Simulation summary

compound & symmetry & case & functional & result & measured \\
\hline
NbWS$_{4}$ & #187 & - & optB88-vdW & V/N 19.2 Å³/atom & - \\
Nb$_{3}$VO$_{8}$ & #65 & - & r2SCAN & total magnetic moment per atom 0.33 μ_B/atom & - \\
In2S3 & Cc & - & HSE06@PBE & theoretical lowest direct bandgap 1.943 eV & In2S3 (β, I41/amd): smallest direct gap = 2.03 eV (300 K, optical) \\
Ho$_{2}$Co$_{3}$Ge$_{5}$ & #15 & - & PBE & lattice parameter a 11.03 angstrom; cell length b 11.78 angstrom; c lattice constant 5.724 angstrom; lattice angle β of the conventional cell 119.2 ° & - \\
BeCd2S2Se & P3m1 & - & PBE & lowest zone-center optical phonon frequency (negative if imaginary) 29.89 cm-1 & - \\
Ti$_{3}$IrSi$_{4}$ & #6 & under biaxial strain of +0.5% in the (001) plane & r2SCAN & average DOS within approximately ±0.2 eV of the Fermi level 0.481 states/eV per atom; energy relative to the unstrained structure 0.482 meV per atom; average in-plane stress (tensile positive) 1.279 GPa & - \\
AgCd & P4/mmm & - & LDA & lattice parameter a 3.055 angstrom; c lattice constant 3.724 angstrom; density 10.53 g/cm³; average nearest-neighbor distance 2.852 angstrom & - \\
HfGeTi$_{2}$O$_{8}$ & #89 & constrained to the HfZrTi$_{2}$O$_{8}$ lattice & PBE & theoretical band gap E$_{g}$ 0.31 eV & - \\
Nb$_{2}$Se$_{5}$ & #12 & - & PBE & density 3.891 g/cm³; average nearest-neighbor distance 2.433 angstrom; lattice parameter a 10.21 angstrom; cell length b 8.741 angstrom; c lattice constant 7.034 angstrom; lattice angle β of the conventional cell 127.9 ° & - \\
GaBN$_{2}$ & #156 & - & PBEsol & electron effective mass 0.51 m_0 & - \\
Na$_{3}$HI$_{2}$ & #123 & - & PET-OMat-S+D3(BJ) (machine-learned potential) & C$_{11}$ 29.69 GPa; C$_{12}$ 8.94 GPa; C$_{13}$ 1.26 GPa; C$_{33}$ 22.78 GPa; C$_{44}$ -3.17 GPa & - \\